Pb$_{2}$TiSnO$_{6}$ (space group I4mm, no. 107), (001) plane strained biaxially by +1.5%, remaining dimensions unchanged by DFT-PBE => average distance from each atom to its closest neighbor 2.048 Å, d$_{min}$(O–first shell) 1.725 Å, longest center-to-vertex distance in the O coordination polyhedron 2.097 Å
ordered CoGe$_{0.25}$Si$_{0.75}$ (space group R3, no. 146), sheared by +1.12% between the [11$\bar{2}$0] and [0001] axes by DFT-PBE => average distance from each atom to its closest neighbor 2.335 Å, d$_{min}$(Co–first shell) 2.319 Å, longest center-to-vertex distance in the Co coordination polyhedron 2.813 Å
Ti$_{6}$BSi$_{2}$ (space group P$\bar{6}$2m, no. 189), sheared by +4.5% between the [1$\bar{1}$00] and [0001] axes by DFT-PBE => average distance from each atom to its closest neighbor 2.470 Å, d$_{min}$(B–first shell) 2.292 Å, longest center-to-vertex distance in the B coordination polyhedron 2.345 Å
antifluorite Be$_{2}$C, +3% strain along the [110] axis, no transverse cell relaxation by DFT-PBEsol => average distance from each atom to its closest neighbor 1.867 Å, d$_{min}$(C–first shell) 1.867 Å, longest center-to-vertex distance in the C coordination polyhedron 1.908 Å
ZrSiC$_{2}$ (space group P3m1, no. 156), with the lattice vectors of TiSiC$_{2}$ by DFT-PBE => average distance from each atom to its closest neighbor 1.923 Å, average distance from the Zr site to its 4 nearest neighbors 2.062 Å
Li$_{4}$NbCu$_{3}$O$_{8}$ (space group C2/m, no. 12), (001) plane strained biaxially by +4.5%, remaining dimensions unchanged by DFT-PBEsol => average distance from each atom to its closest neighbor 2.014 Å, d$_{min}$(O–first shell) 1.946 Å, longest center-to-vertex distance in the O coordination polyhedron 2.278 Å
ordered LiFeP$_{0.5}$As$_{0.5}$ (space group P4mm, no. 99), -2.25% strain along the [001] axis, no transverse cell relaxation by DFT-PBEsol => average distance from each atom to its closest neighbor 2.340 Å, d$_{min}$(P–first shell) 2.191 Å, longest center-to-vertex distance in the P coordination polyhedron 2.191 Å
rhombohedral BaTiO$_{3}$, sheared by +1.5% between the [0001] and [11$\bar{2}$0] axes by DFT-PBE => average distance from each atom to its closest neighbor 2.055 Å, d$_{min}$(Ti–first shell) 1.861 Å, longest center-to-vertex distance in the Ti coordination polyhedron 1.887 Å
ordered Si$_{0.5}$Ge$_{0.25}$Sn$_{0.25}$ (space group P$\bar{4}$m2, no. 115), -3% strain along the [001] axis, no transverse cell relaxation by DFT-r2SCAN => average distance from each atom to its closest neighbor 2.450 Å, d$_{min}$(Sn–first shell) 2.541 Å, longest center-to-vertex distance in the Sn coordination polyhedron 2.541 Å
ZrSi (space group P6$_{3}$/mmc, no. 194), (0001) plane strained biaxially by +1.6%, remaining dimensions unchanged by DFT-PBEsol => average distance from each atom to its closest neighbor 2.753 Å, d$_{min}$(Si–first shell) 2.753 Å, longest center-to-vertex distance in the Si coordination polyhedron 2.753 Å
ordered Mg$_{0.5}$Zn$_{1.5}$PbSe$_{3}$ (space group P31m, no. 157), with the lattice vectors of MgCd$_{2}$Zn$_{3}$Se$_{6}$ by DFT (LDA) => average distance from each atom to its closest neighbor 2.433 Å, average distance from the Pb site to its 4 nearest neighbors 2.777 Å
SnOS (space group P213), +3% uniaxial strain along [110], other dimensions held by DFT-PBE => average distance from each atom to its closest neighbor 2.309 Å, d$_{min}$(S–first shell) 2.612 Å, longest center-to-vertex distance in the S coordination polyhedron 3.402 Å
ordered Ga$_{0.625}$Al$_{0.375}$N (space group Cm, no. 8), +2% strain along the [001] axis, no transverse cell relaxation by DFT-PBEsol => average distance from each atom to its closest neighbor 1.925 Å, d$_{min}$(Ga–first shell) 1.939 Å, longest center-to-vertex distance in the Ga coordination polyhedron 1.980 Å
SnO (space group Pmn2$_{1}$, no. 31), sheared by +5.4% between the [001] and [100] axes by PBE+D3(BJ) => average distance from each atom to its closest neighbor 2.155 Å, d$_{min}$(Sn–first shell) 2.155 Å, longest center-to-vertex distance in the Sn coordination polyhedron 2.177 Å
LuCu$_{2}$In (space group Fm$\bar{3}$m, no. 225), with the lattice vectors of LuAu$_{2}$In by DFT-PBE => average distance from each atom to its closest neighbor 3.002 Å, average distance from the Cu site to its 8 nearest neighbors 3.002 Å
IrPtSi2 (space group P21/m), +1.5% biaxial strain in the (010) plane, other dimensions held by DFT-PBEsol => average distance from each atom to its closest neighbor 2.422 Å, d$_{min}$(Pt–first shell) 2.459 Å, longest center-to-vertex distance in the Pt coordination polyhedron 3.049 Å